Simulation summary

formula  space group  system  method  closest argon–sulfur distance, charge state 0 [angstrom]
2H-WS<sub>2</sub>  No. 194  argon at an interstitial site  HSE06  2.65